TiRhPdSn [#119] was studied in r²SCAN, where its interband ε_2 averaged over 800–2500 nm equals 35.